Formula & Space group & Method & Result \\
\hline
YZrSi2 & Amm2 & DFT (r2SCAN) & perceptual lightness L* 72; CIE a* 1; CIELAB yellow-blue coordinate b* -2; CIELAB chroma C* 2 \\
CeHBrCl & P-6m2, No. 187 & r2SCAN+rVV10 & net spin moment 0.00 μ_B/atom \\